{"compound": "clean buckled-dimer Ge(100)-p(2×2)", "system": "reaction AlCl3 → AlCl2* + Cl* (dissociative adsorption), surface supercell of 1.28 nm²", "method": "RPBE//r2SCAN+rVV10", "remark": "not checked against measurements", "adsorption energy before reaction (negative if bound) [eV]": -0.85, "E(product) − E(separated reactants) [eV]": -0.30, "E_rxn at the most stable site found (product vs. separated reactants) [eV]": -0.42}
{"compound": "the reaction TiBr4(g) + 2 (CH3)3CNH2(g) → TiN(s) + CH3C(CH2)CH3(g) + CH3C(CH3)NH(g) + 4 HBr(g) + CH3(g)", "method": "rev-vdW-DF2", "remark": "this method missed its lab check, putting depositions too far uphill", "electronic reaction energy ΔE_r [eV]": 5.59, "reaction Gibbs energy at 200 °C with all gaseous species at partial pressures of 1 bar [eV]": 2.06, "reaction Gibbs energy at 300 °C with all gaseous species at partial pressures of 1 bar [eV]": 1.48, "reaction Gibbs energy at 400 °C with all gaseous species at partial pressures of 1 bar [eV]": 0.90}
{"compound": "fluorinated monoclinic HfO2(001), with 7.6 bridging F per nm², then modified (added HF: 0.9 per nm²)", "system": "recoil ejection of HfF from the surface, kick along the outward normal to the group HfF as a whole, which has 4 Hf-O and 2 Hf-F bonds to the surface and whose Hf lies 1.74 Å below the highest atom, 1.06 nm² cell at 0 K, one trajectory after a recoil of 14.12 eV, the departing fragment being the kicked atoms with any ligands that hung on them, less any that have broken away", "method": "r2SCAN molecular dynamics", "remark": "may be off, as the trajectory didn't conserve energy well", "kinetic energy of the departing fragment along the surface normal at t = 155.8 fs [eV]": 1.90, "kinetic energy of the departing fragment along the surface normal at t = 193.3 fs [eV]": 2.04, "kinetic energy of the departing fragment along the surface normal at t = 226.3 fs [eV]": 2.36, "kinetic energy of the departing fragment along the surface normal at t = 259.3 fs [eV]": 2.27, "kinetic energy of the departing fragment along the surface normal at t = 295.3 fs [eV]": 1.71, "kinetic energy of the departing fragment along the surface normal at t = 337.29 fs [eV]": 1.19}
{"compound": "B-ditantalum pentoxide", "system": "Fe-on-Ta substitution", "method": "HSE06", "remark": "a further charge may be stable; this method missed its lab check", "upper limit of the stable charge-state range [e]": 1, "lower end of the stable charge-state range [e]": -3}
{"compound": "CH₃-terminated Si(111) (one CH₃ per surface Si atom)", "system": "band of the symmetric C-H stretch of CH3 bonded to Si (9 modes per cell), simulation cell of 1.2 nm²", "method": "rev-vdW-DF2", "remark": "not checked against measurements", "per-cell infrared absorption intensity for light polarized normal to the surface [km/mol]": 26}
{"compound": "P21/c HfO₂ with 6.25% of the cations replaced by Sc, charge-balanced by O vacancies at 1.56% site concentration", "system": "in-plane lattice fixed to the polar phase's (111) plane at +2% biaxial strain, most stable orientation of this phase, one Hf₃₀Sc₂O₆₃ special quasirandom structure", "method": "r²SCAN", "remark": "not checked against measurements", "total energy difference with respect to the Pca2_1 ferroelectric film [meV per formula unit]": -16.0}
{"compound": "Ti(CH₃)Cl on the Si/Ti-terminated C54 TiSi₂(131) surface (a < b < c setting)", "method": "rev-vdW-DF2", "q_Bader(ads) [e]": 0.09, "adsorbate-induced work function change, one adsorbate per 1.11 nm² [eV]": -0.19, "top harmonic vibrational frequency of the adsorbed species [cm⁻¹]": 2946}
{"compound": "Al(Me-amd)(CH₃)₂ on the Al-terminated Ni₂Al₃(101̄1) surface", "system": "Me-amd: N,N'-dimethylacetamidinate", "method": "optB88-vdW//rev-vdW-DF2", "remark": "the same calculation in rev-vdW-DF2 missed its lab check", "energy of adsorption (negative = exothermic) [eV]": -2.42, "formation energy relative to Al(s), CH₄(g), NH₃(g) and H₂(g) [eV]": 1.87}
{"compound": "gaseous SnMe3(OiPr)", "system": "name: isopropoxotrimethyltin", "method": "G0W0@ωB97X-D3(BJ)//ωB97X-D3(BJ)", "remark": "not checked against measurements", "binding energy of the occupied level numbered 8 from the HOMO, degenerate sets counted once [eV]": 14.3, "binding energy of the occupied level numbered 9 from the HOMO, degenerate sets counted once [eV]": 14.9, "binding energy of the occupied level numbered 10 from the HOMO, degenerate sets counted once [eV]": 15.3, "binding energy of the occupied level numbered 11 from the HOMO, degenerate sets counted once [eV]": 16.4, "binding energy of the occupied level numbered 12 from the HOMO, degenerate sets counted once [eV]": 18.9, "binding energy of the occupied level numbered 13 from the HOMO, degenerate sets counted once [eV]": 22.1}
{"compound": "monoclinic ZrO2", "space_group": "P21/c", "system": "F on O's site next to interstitial F, charge -1, spin 1/2, on the O site with 3 Zr at a mean 2.09 Å, about C1 symmetry, nucleus: F with 3 Zr at 2.19 to 2.34 Å, 1 F at 2.27 Å and 1 O at 2.39 Å, part of the defect, 2.31 Å from the atom with the most spin", "method": "HSE06", "remark": "in a test radical the isotropic part was over 25% off the all-electron value", "¹⁹F isotropic hfc constant [MHz]": 12.1, "anisotropic hf coupling A_aniso of ¹⁹F (A∥ = A_iso + 2A_aniso) [MHz]": 10.8}
{"compound": "4H-carborundum", "system": "complex of a P-on-Si substitution and an O interstitial defect, 4H polytype, charge -1, Cs symmetry, atom: the defect's P, with 1 O and 4 C as neighbours", "method": "r²SCAN", "highest single-atom vibrational wavenumber with all other atoms frozen [cm⁻¹]": 509, "second-highest vibrational wavenumber from the single-atom partial Hessian (all other atoms frozen) [cm⁻¹]": 501, "single-atom vibrational frequency in the softest direction with all other atoms frozen [cm⁻¹]": 460}
{"compound": "the aqueous oxidation of the Si-As bond of SiH2(OH)-AsH2 (a cluster model of arsenic-doped silicon) by peracetic acid with HF", "system": "3 further explicit waters, etchant at 1 mol/L, its parts already together, multistep oxidation", "method": "LC-ωPBE-D3(BJ)/SMD//B3LYP-D4", "remark": "this method missed its lab check", "Gibbs energy of activation at 25 °C taken as the largest increase from the reactants or any preceding minimum [kJ/mol]": 98.0, "base-10 logarithm of the per-bond Eyring rate in s⁻¹ at 25 °C and a pre-associated etchant concentration of 1 mol L⁻¹": -4.4}
{"compound": "a 5-layer stack of H-MoTe2 in AbA BcB AbA CaC AbA stacking", "system": "sites lettered from the bottom, anions in capitals", "method": "HSE06 on r2SCAN+rVV10 geometries", "remark": "not checked against measurements", "average electrostatic potential at the atoms of layer 2 relative to those of layer 1 (layers numbered from the bottom) [mV]": -40.7, "average electrostatic potential at the atoms of layer 3 relative to those of layer 2 (layers numbered from the bottom) [mV]": 50.8, "average electrostatic potential at the atoms of layer 4 relative to those of layer 3 (layers numbered from the bottom) [mV]": 51.3, "average electrostatic potential at the atoms of layer 5 relative to those of layer 4 (layers numbered from the bottom) [mV]": -57.3}
{"compound": "bare Co(0001) following hydrogen adsorption, 1.6 × 10¹⁴ cm⁻² H added", "system": "reaction 1/2 H2(g) → H(surface), cell area 0.63 nm²", "method": "rev-vdW-DF2//r2SCAN+rVV10", "remark": "r2SCAN+rVV10 missed its lab check", "average reaction energy from zero to this coverage [eV]": -0.53}
{"compound": "reaction NH₃* + I* → NH₂* + HI* on Mo(321) precovered with 6.3 I per nm²", "system": "A = 1.11 nm²", "method": "r2SCAN+rVV10//rev-vdW-DF2", "remark": "the same calculation in rev-vdW-DF2 missed its lab check on clean surfaces' barriers", "activation energy E_a (reference: reactants adsorbed separately) [eV]": 2.04, "E_TS(covered) − E_TS(clean), both relative to the gas phase [eV]": 1.59}
{"compound": "pristine (0001) facet of Ti", "system": "ordered monolayer of the thiol C6H6S (R-SH → RS* + ½ H2, R = phenyl), packing density 4.49 molecules/nm², 2 per supercell", "method": "optB88-vdW on rev-vdW-DF2 geometries", "remark": "not checked against measurements; r2SCAN+rVV10's magnetism here may be an artefact; noisy by about 0.05 eV", "bare-substrate work function [eV]": 4.58}